Calculations on the aqueous cleavage of the Zr-O bond of Zr(OH)3-OZr(OH)3 (a cluster model of ZrO2) by H2SO4 (3 further explicit waters, etchant at 1 mol/L, its parts already together, a path on which the metal first binds the new group) with ωB97M-V/C-PCM//B3LYP-D4 (remark: this method missed its lab check; includes the metal's uptake of water; the metal may hold too few waters; forms with a further bridge, which can be much lower, were left out) yield a Gibbs free energy of the fourth transition state (Zr-O bond cleavage) relative to the separated reactants at 25 °C of -139.9 kJ mol⁻¹ and a Gibbs free energy of the product complex relative to the separated reactants at 25 °C of -149.3 kJ mol⁻¹.
Calculations on the aqueous cleavage of the Si-N bond of SiF3-NHSiF3 (a cluster model of silicon nitride) by acid hydrolysis with H3O⁺ (3 further explicit waters, etchant at 1 mol/L, associative path) with PBE0-D3(BJ)/SMD//B3LYP-D4 (remark: this method missed its lab check; probably too high, as the hydronium must stay beside the bond) yield a Gibbs free energy of the fourth transition state (Si-N bond cleavage) relative to the separated reactants at 25 °C of 34.7 kJ mol⁻¹ and a Gibbs free energy of the product complex relative to the separated reactants at 25 °C of 9.1 kJ mol⁻¹.